Task: estimate the rev-vdW-DF2 result for PbCdSnTe4 in R3m (-3% uniaxial strain along [0001]).
Answer: density of states within about 0.2 eV of the Fermi level 0.572 states/eV per atom

Q: What does HSE06@PBE give for GeSi2O6 in C222 (at 6 GPa)?
A: The theoretical band gap is 6.7 eV.

Task: estimate the DFT (PBEsol) result for Sn3PtS7Se in #160.
Answer: volume 23 Å³ per atom

Q: What does WC give for AlB2N3 in Imm2?
A: The electron effective mass is 0.40 electron masses.

Q: What does r2SCAN meta-GGA give for Ge3C in #10 (-1.2% (001) biaxial strain)?
A: The lattice constant a is 5.938 Å, the lattice constant b is 3.573 Å, the lattice constant c is 6.513 Å, the density is 5.527 g/cm³, the mean distance to the nearest neighbour is 2.010 Å and the shortest distance from C to its first shell of neighbours is 1.512 Å.

Q: What does GFN1-xTB (tight binding) give for AlB3N4 in #25 (remark: doubtful: it relaxed to a cell whose proportions differ from the given one's by over 8%)?
A: The volume is 11 Å³ per atom.

Q: What does PW91 give for RbOH in Cmcm (-1% biaxial strain in the (001) plane)?
A: The theoretical band gap is 3.0 eV.

Task: estimate the DFT-LDA result for PbSb4Te7 in #164 (remark: doubtful: it includes the strain energy of another functional's geometry).
Answer: formation energy -0.2 eV per atom

Q: What does MACE-MPA-0 (machine-learned potential) give for Co4Ti3Al intermetallic in #229?
A: The shear modulus (Hill average) is 60.76 GPa, the Young's modulus (Hill average) is 162.3 GPa, the elastic constant C11 is 216.4 GPa, the elastic constant C12 is 138.7 GPa, the elastic constant C44 is 82.00 GPa and the Poisson's ratio (Hill average) is 0.336.

Q: What does DFT (PBE) give for Zr2Al3C4 in P63/mmc?
A: The volume is 12 Å³ per atom.

Task: estimate the revPBE result for a sheet of TlGaTe2 (-0.75% uniaxial strain in its plane, at right angles to a shortest lattice vector) (remark: doubtful).
Answer: ionization energy 4.5 eV

Q: What does WC give for a sheet of Hf3S4Se2 (-1.5% biaxial strain in its plane) (remark: doubtful)?
A: The ionization energy is 5.8 eV.

Q: What does AM05 give for hcp Pd in #194 (under 4.5 GPa)?
A: The density of states within about 0.2 eV of the Fermi level is 2.314 states/eV per atom and the mean Fermi velocity is 2.390 10⁵ m/s.

Task: estimate the EAM (force field) result for W6Ag intermetallic in #69 (-0.8% (100) biaxial strain).
Answer: energy relative to the unstrained cell 2.895 meV/atom and mean in-plane stress, positive in tension -3.586 GPa

Task: estimate the DFT (PBE) result for Pb5GeSi2 in #8.
Answer: formation energy 0.4 eV per atom

Q: What does HSE06@PBE give for the indium aluminum oxide InAlO3 in #74 (-2% (010) biaxial strain)?
A: The theoretical band gap is 3.4 eV.

Task: estimate the HSE06 hybrid DFT result for a sheet of AlBAs2 (keeping the AlBP2 lattice).
Answer: ionization energy 5.4 eV

Q: What does DFT-LDA give for Lu2CoIn3 in P63/mmc (spins ferromagnetic)?
A: The magnetic moment is 0.0 μB per atom.

Q: What does r2SCAN meta-GGA give for the gallium phosphide GaP?
A: The density is 4.125 g/cm³, the mean distance to the nearest neighbour is 2.361 Å, the lattice constant a is 5.453 Å and the mean distance from the Ga site to its 4 nearest neighbours is 2.361 Å.
Measurements on it find a density of 4.13 g/cm³ (theoretical density) and a = 5.449 Å (zincblende, 298 K).

Task: estimate the GFN1-xTB (tight binding) result for a sheet of MoSSe (biaxially strained in plane by +2%).
Answer: theoretical smallest direct gap 1.157 eV

Q: What does DFT (PBEsol) give for NbRu3Al2 intermetallic in #65?
A: The volume is 14 Å³ per atom.

Task: estimate the DFT (PBE) result for the zirconium oxide ZrO2 in #60.
Answer: formation energy -3.4 eV per atom
When ZrO2 (baddeleyite, P21/c) is measured, the formation enthalpy is -1101 kJ/mol (298.15 K).

Task: estimate the DFT (PBE) result for a sheet of niobium rhenium sulfide NbReS4 (remark: without LO-TO splitting).
Answer: highest zone-center phonon 438 cm⁻¹

Q: What does DFT (PBEsol) give for CaSi6N8 in #44?
A: The theoretical smallest direct gap is 3.478 eV.